We ran transition-state theory on ωB97M-V//r²SCAN+rVV10 on the reaction O-Hf(MeCp)2(OMe)* → O-HfH(MeCp)2* + H2C=O (β-hydride elimination; following O-H* + Hf(MeCp)2Me(OMe) → O-Hf(MeCp)2(OMe)* + CH4; the grafted Hf is bonded to one O of the surface) on α-cristobalite SiO2(101) terminated by 4.9 non-geminal single silanol groups per nm² (1.63 nm² cell) (remark: not checked against measurements; a lower path may exist) and found that its base-10 logarithm of the barrier-crossing rate constant in s⁻¹ at 100 °C is -22.6, its base-10 logarithm of the barrier-crossing rate constant in s⁻¹ at 200 °C is -15.1, its base-10 logarithm of the barrier-crossing rate constant in s⁻¹ at 300 °C is -10.2 and its base-10 logarithm of the barrier-crossing rate constant in s⁻¹ at 400 °C is -6.8.